DFT results

PBEsol + defect scattering theory predicts that orthorhombic hafnium silicide HfSi₂ (#63) (remark: not checked against measurements; may not be converged with the cell's size) has a ρ0 per at.% excess Hf (dilute limit, Si vacancy, Wyckoff position 4c, nearest neighbour Si at 2.39 Å) of 85.5 μΩ·cm. r²SCAN + defect scattering theory predicts that tetragonal intermetallic Al₃Hf (#139) (D022 structure) (remark: not checked against measurements; spin-orbit coupling would change it) has an off-stoichiometry residual resistivity coefficient per at.% Hf excess, for Hf atoms occupying 2b Al sites at low defect concentration of 7.91 μΩ·cm.